formula & symmetry & system & method & result \\
\hline
trigonal Ni$_{2}$OS & P3m1 & - & MACE-MPA-0 (machine-learned potential) & frequency of the lowest Γ-point optical mode (negative values denote imaginary frequencies) 60.45 cm-1 \\
Mg2PI & R3m & - & DFT (PBEsol) & effective mass of electrons 0.18 mₑ \\
TaVC2 & P4/mmm & on the lattice of TaNbC2 & optB88-vdW & Debye temperature from elastic constants 602.4 K \\
trigonal ordered Al$_{0.5}$In$_{0.5}$N & P3m1 & - & SevenNet-0 (machine-learned potential) & average volume per atom 13.3 Å3/atom \\